Calculations on V₂NbGa₂ in P4/mbm (uniaxial strain ∥ [110]: -0.8%) with r²SCAN yield a mean transverse strain ε_trans of 0.232 %.
Calculations on Ge₂SiN₄ in I4̄2d (uniaxial strain ∥ [001]: -2%) with HSE06 yield a mean transverse strain ε_trans of 0.698 %.